Calculated properties

monoclinic Ag1 Bi2 F1 S3 (P2₁/m, no. 11) by r²SCAN -> formation energy -0.75 eV/atom